Crystal; Space group; Theory; Result
LaMg₁₁Cu; C2/m, No. 12; r2SCAN; "absorption of a small sphere in water (400 to 700 nm) 13 μm²/μm³; absorption of a small sphere in water (700 to 1350 nm) 2.8 μm²/μm³"
MgIn₂F₄; I4/mmm, No. 139; HSE06; theoretical band gap 3.38 eV